Calculated properties

At the LAK on r2SCAN geometries level, tetragonal SnO2 (P42/mnm) with 6.25% of the Sn atoms replaced by Pb (1.7×10²¹ cm⁻³) (neutral dopants arranged periodically, fixed undoped r2SCAN cell, without spin-orbit interaction) (remark: the same calculation in HSE06 missed its lab check) shows a calculated change in the band gap on doping (between the host-like band edges) of -0.192 eV.
At the B2GP-PLYP-D3(BJ)//ωB97X-D3(BJ) level, gaseous ZnMe(O2CH) (name: (formato)(methyl)zinc) (remark: not checked against measurements) shows a vertical ionization energy of 10.48 eV, an adiabatic ionization energy of 9.79 eV, an adiabatic electron affinity of 0.07 eV and an anion vertical detachment energy of 1.15 eV.
At the r2SCAN+rVV10 level, the etch step (*Si)SiF3 + HCl(g) → *SiH + SiClF3(g) (HCl breaking the last Si-Si back bond; once the site has reacted with 2 F2) on Si(111), with one F on each top Si atom (1.15 nm² cell) (remark: an adsorbed atom starts beneath the surface; may include the relief of strain in an etched pit; other bonds change too; the product probably lies well above its usual form) shows a change in the cell's outward dipole (after the step, with any gaseous product gone, from the surface before the step) of 0.13 e Å.
At the r2SCAN+rVV10 level, initially bare NiSi(010), in the setting Pnma, whose b is the shortest axis, after adsorbing 14.2 F per nm² (1.13 nm² cell) (remark: a rebuilt layer, which a real surface needn't reach; from a provisional projection; the starting surface has a lower form) shows a mean ICOHP of the intact back bonds to Ni before the modification (lifted surface Si bonded to 3 F of the added atoms) of -1.19 eV and a mean ICOHP of the intact back bonds to Ni after the modification (lifted surface Si bonded to 3 F of the added atoms) of -3.44 eV.
According to r2SCAN on r2SCAN+rVV10 geometries, the reaction Si-O + NH3 → Si-NH2 + H-O of one molecule with one Si-O bond in organosilicate glass (SiCOH) with CH2 as a quarter of its bridges (modelled as Si32C16O48H32) (at one 1.64 Å bond picked as typical, with the attacked Si bonded to 2 O and 2 C, and the leaving O to 2 Si at an angle of 131° to the bond) (remark: barely checked against measurements; the glass is a bond-switching model; probably about 0.2 eV too low, to judge by coupled cluster on molecules) has a transition-state energy (relative to the free gas and the empty glass) of 2.26 eV and an activation barrier (from the molecule's lowest state beside the bond) of 2.32 eV.
At the ωB97M-V//PBE0-D3(BJ) level, the gas-phase reaction S(OMe)2 → SH(OMe) + HCHO (remark: not checked against measurements; spin-contaminated) shows an activation enthalpy at 298 K (one step) of 345.7 kJ/mol, a Gibbs energy of activation at 298 K and 1 bar (one step) of 345 kJ/mol, a Gibbs energy of activation at 500 K and 1 bar (one step) of 345 kJ/mol and a Gibbs energy of activation at 700 K and 1 bar (one step) of 346 kJ/mol.
At the HSE06-D3//r2SCAN+rVV10 level, EtSH adsorbed on hydroxylated monoclinic HfO2(-111), with 2.3 terminal OH, 2.3 bridging OH and 2.3 H2O per nm² (coverage 0.76 per nm², intact) (remark: not checked against measurements) shows an adsorption energy (negative if bound) of -1.00 eV.
At the r²SCAN level, an Mg atom inserted into amorphous TiN (initial guess: largest voids, structure relaxed, mean across sites) (remark: this method missed its lab check; a learned potential made the glass; single hops understate the barrier to diffusion) shows a barrier of the easiest single hop of 1.80 eV and a solution energy at the easiest hop's saddle (against bulk Mg) of 1.94 eV.
According to HSE06 on r2SCAN geometries, an O atom (bonded to 2 In, 1 Ga and 1 Zn; 3.80 Å from the defect) at interstitial H (charge -1; as H on metal; nearest metals In at 1.7 Å, In at 2.1 Å, In at 3.1 Å, In at 3.5 Å and Ga at 4.0 Å) in amorphous In-Ga-Zn oxide (In:Ga:Zn = 3:1:1) (remark: such values missed their lab check; a learned potential made the glass; usually not the lowest form at this charge; includes a lasting rearrangement of the glass) has a quadrupole coupling C_Q of ¹⁷O of -2.69 MHz.
At the scalar-relativistic ωB97M-V level, a free pair of neutral helium and tellurium atoms (lowest-energy state found, zero impact parameter, as a function of c.m. collision energy) (remark: not checked against measurements) shows a distance of closest approach (at 1 eV) of 2.057 Å, a distance of closest approach (at 3 eV) of 1.489 Å, a distance of closest approach (at 10 eV) of 1.178 Å, a distance of closest approach (at 30 eV) of 0.938 Å, a distance of closest approach (at 100 eV) of 0.685 Å and a distance of closest approach (at 300 eV) of 0.4653 Å.
At the r²SCAN level, an O atom (bonded to 1 In, 1 Ga and 2 Zn; 3.15 Å from the defect) at an O vacancy (charge 0; the missing O was bonded to 1 In, 1 Ga and 1 Zn; nearest metals In at 1.4 Å, Ga at 1.6 Å, Zn at 2.3 Å, Zn at 2.8 Å and Zn at 3.0 Å) in a-InGaZnO4 (remark: such values missed their lab check; a learned potential made the glass; the sign means little, as η is near 1) shows a quadrupole coupling C_Q of ¹⁷O of -3.99 MHz and a field-gradient asymmetry η of 0.94.
According to r2SCAN+rVV10, wurtzite AlN doped with 8.33% Lu on the cation sites (Al44Lu4N48 SQS (one configuration), (0001) film strained biaxially by +3%, homogeneous +P to -P or reverse switching through the layered hexagonal structure) has a volume per cation site (at the transition state) of 19.79 Å³, a c/a ratio (at the transition state) of 1.330 and a calculated band gap (at the transition state) of 3.41 eV.
At the RPBE//rev-vdW-DF2 level, CH3O* → HCHO* + H* on Rh(111) shows an activation barrier from the adsorbed reactant of 0.68 eV.
According to r2SCAN ΔSCF on r2SCAN+rVV10 geometries, a surface Ge atom (bonded to Si and 3 Ge; 1.2 Å below the surface's top heavy atom; one of 3 alike) of H-terminated Si0.5Ge0.5(100)-(2×1) (one H per dimer atom) (remark: one random arrangement of the alloy; a 3p hole stands in for the 3d one) has a core-level Ge 3d5/2 binding energy (from the vacuum level, calibrated to one measured line) of 33.63 eV, a core-level Ge 3d5/2 binding-energy shift (relative to the substrate's own line) of 0.00 eV, an initial-state part of the Ge 3d5/2 shift (relative to the substrate's own line) of -0.04 eV and a final-state (screening) part of the Ge 3d5/2 shift (relative to the substrate's own line) of 0.04 eV.
At the rev-vdW-DF2 level, the reaction Ru(CH3NC(CH3)NCH2)(Me-amd)* → Ru(Me-amd)* + CH3NC(CH3)NCH2* on Ru(10-11) (Me-amd: N,N'-dimethylacetamidinate) (remark: the barrier may be too low, as DFT didn't follow the whole path) shows a Ru-N distance in the transition state (breaking bond) of 3.27 Å, a magnitude of the transition state's imaginary frequency (rigid slab) of 65 cm-1, a net Bader charge on the adsorbate in the transition state of -1.00 e and a zero-point correction to the forward barrier of -0.04 eV.
According to HSE06 on r2SCAN geometries, an O atom (of a hydroxyl; neighbours In at 2.16 Å (which has 6 O), In at 2.17 Å (6 O), In at 2.38 Å (5 O); H at 1.003 Å; 1.0 Å from the defect) at interstitial H (charge +1; as a hydroxyl; nearest metals Zn at 2.4 Å, In at 2.7 Å, In at 2.9 Å, In at 2.9 Å and In at 2.9 Å) in amorphous indium gallium zinc oxide with an atomic ratio of In:Ga:Zn = 5:1:3 (remark: such values missed their lab check; a learned potential made the glass; includes a lasting rearrangement of the glass) has a quadrupole coupling C_Q of ¹⁷O of -4.42 MHz and a field-gradient asymmetry η of 0.69.
According to r²SCAN, calcium- and hafnium-codoped wurtzite AlN, with 12.5% and 12.5% of cation sites occupied, respectively (σ = 0, Al36Ca6Hf6N48 SQS (one configuration), homogeneous P reversal, wurtzite → h-BN-like → inverted wurtzite) (remark: the same calculation in r2SCAN+rVV10 missed its lab check; real films switch at far lower fields) has an intrinsic coercive field from the path's steepest slope (forward) of 22.0 MV/cm and an intrinsic coercive field from the path's steepest slope (backward) of 20.2 MV/cm.
At the rev-vdW-DF2//r2SCAN+rVV10 level, a full inhibitor layer of diethyl sulfide (bound by Et2S → C2H5S* + C2H5*) on W (110), bare (1.48 nm² supercell, coverage of 2.7 molecules/nm²) (remark: r2SCAN+rVV10 missed its lab check on layers' densities and losses) shows a mean reaction energy per molecule of -2.94 eV and a reaction energy of putting back the most weakly held molecule of -2.42 eV.
At the CCSD(T)//ωB97X-D3(BJ) level, the ionizing electron–CoCl(OH) collision in the gas phase that yields the CoCl cation, a neutral OH fragment and 2 free electrons (remark: not checked against measurements) shows a thermochemical threshold energy at 0 K of 12.95 eV.
At the r2SCAN+rVV10 level, a 2-atom Ir cluster on Al(111) (lowest form found, including any reaction with the surface) (remark: this method missed its lab check; it reacts with the surface, and a lower structure may well be missing) shows a binding energy per atom against isolated adatoms (positive if bound) of 0.36 eV, an energy per atom relative to the bulk metal of 0.50 eV and a binding energy per atom against free atoms (positive if bound) of 7.08 eV.
At the r2SCAN+rVV10 level, a neutral Ga atom on Ge's site in clean Ge(001) 2×1 (1.28 nm² surface cell) shows a mean length of the Ga atom's bonds to the host (in the sixth atomic layer) of 2.43 Å and a mean length of the Ga atom's bonds to the host (in the ninth atomic layer) of 2.42 Å.
According to DD-PBE0 on HSE06 geometries, Mn_Ga in monoclinic gallia (charge 0, spin 2, on the Ga site with 6 O at a mean 2.00 Å, about C1 symmetry, nucleus: Ga with 6 O at 1.90 to 2.13 Å, 3.06 Å from the atom with the most spin) (remark: the isotropic part lacks core polarization) has an isotropic ⁶⁹Ga hyperfine coupling a of 8.31 MHz and an axial ⁶⁹Ga hyperfine coupling b (A∥ = a + 2b) of 0.69 MHz.
At the ωB97M-V//ωB97X-D3(BJ) level, gaseous MgH(NH2) (name: amidohydridomagnesium) (remark: not checked against measurements) shows a vertical ionization energy of 8.88 eV and an adiabatic ionization energy of 8.58 eV.
According to rev-vdW-DF2, the elementary step MoF2* + H* → MoF* + HF* on Mo(110) (remark: this method puts whole depositions too far uphill) has a reaction energy (each species adsorbed separately) of 1.98 eV.
According to PBEsol + transition-state theory with r2SCAN vibrations, Al_i in Al3Pd2 in #164 (remark: the same calculation in r2SCAN missed its lab check on diffusion in compounds) has a log10 of the defect's own diffusion coefficient in cm²/s at 300 °C (along c) of -6.0.
According to GGA-PBEsol, rutile TiO2 (epitaxial (001) film, -3% in-plane biaxial strain, P42/mnm symmetry) (remark: not checked against measurements) has a strain energy relative to the stress-free cell of 66.5 meV per formula unit and a mean in-plane stress (positive if tensile) of -12.0 GPa.
At the r2SCAN+rVV10 level, tetrakis(dimethylamido)hafnium adsorbed on a full inhibitor layer of (dimethylamino)trimethylsilane (bound by SiMe3(NMe2) + H* → SiC3H9* + C2H7N; 2.0 per nm²), less one molecule per cell, on β-Si3N4(0001) with 6.0 OH and 6.0 NH per nm² (1.50 nm² cell) (remark: not checked against measurements; the slab has a lower form) shows a molecular adsorption energy (negative if bound) of -1.37 eV.
At the B2GP-PLYP-D3(BJ)//ωB97X-D3(BJ) level, dissociative electron ionisation of isolated HfF2(NH2) (products: HfF2, NH2⁺, 2 e⁻) (remark: not checked against measurements; the spin-orbit correction may lower a closed shell slightly too much) shows a thermochemical threshold energy at 0 K of 15.50 eV.
At the PBEsol + Landauer transport level, Zn solute at the fcc Cu Σ3 (112)[1-10] STGB (substituted for Cu, areal solute concentration 1.6 atoms/nm²) (remark: the same calculation in r2SCAN missed its lab check on pure metals' clean boundaries; may not be converged) shows a specific resistance added to the clean boundary's of 0.005 fΩ m², a specific resistance of 0.109 fΩ m², a mean electron reflection probability of 11.0 % and a Landauer conductance per area of 1.004 ×10¹⁵ S/m².
According to r²SCAN, N on O's site in amorphous In-Ga-Zn oxide (In:Ga:Zn = 10:1:1) (charge +1, as N bonded to an O, with O bonded to Zn at 2.00 Å, In at 2.40 Å, and N bonded to In at 2.12 Å, Zn at 2.12 Å, In at 2.17 Å) (remark: a learned potential made the glass) has a O-N bond length of 1.515 Å, a highest harmonic wavenumber of the defect's atoms, with the host held of 741 cm-1, a Bader charge of that O of -0.86 e and a Bader charge of that N of -0.84 e.
At the r²SCAN level, P at a vacancy trap on the Ti sublattice of titanium disilicide in #70 (P coordination: 7 Si + 4 Ti, one Si relocated (Si site → Ti site)) shows a shortest P-Si distance of 2.48 Å, a shortest P-Ti distance of 2.54 Å and a distance of P from the nearest ideal Si site (a vacated one) of 0.19 Å.
At the ωB97X-D3(BJ) level, the transition state of the gas-phase oxidative addition Mo(CH2CHCH2)Cp(CO) + SiH2Cl2 → MoH(CH2CHCH2)(SiHCl2)Cp(CO) (singlet channel, step 2 out of 2) shows a magnitude of the imaginary frequency of 544 cm-1 and a total Hirshfeld charge on the first reactant's atoms of 0.01 e.